Q: What does r²SCAN+rVV10 give for tetragonal K₂MgF₄ (I4/mmm, no. 139)?
A: The mean atomic volume is 14.4 Å³ per atom.

Task: estimate the DD-r²SCANH with spin-orbit coupling result for monoclinic TlV₃O₈ (P2₁/m, no. 11).
Answer: calculated Eg 3.42 eV

Q: What does r²SCAN+rVV10 give for rhombohedral K₂Sr₈O₉ (R3̄m, no. 166)?
A: The mean atomic volume is 18.1 Å³ per atom.

Task: estimate the DFT (r2SCAN) result for Na2MoO4 (I-42d).
Answer: shear modulus of elasticity 6.8 GPa and E-modulus 19 GPa

Task: estimate the r²SCAN+U result for KCr3O8 (C2/m).
Answer: maximum spin polarization of the current over all directions 0.0 %, maximum altermagnetic splitting ΔE_max 0.00 eV and mean altermagnetic band splitting 0.000 eV

Q: What does DFT (r2SCAN) give for hexagonal LaIrIn (P6̄2m, no. 189)?
A: The mean atomic volume is 23.3 Å³ per atom.

Task: estimate the DFT-PBE result for orthorhombic Cs₂HgTe₂ (Ibam, no. 72).
Answer: mean atomic volume 48.1 Å³ per atom

Q: What does r²SCAN+U give for tetragonal FeRuSbO₆ (P4₂nm, no. 102)?
A: The magnetic moment per atom is 0.00 μB per atom.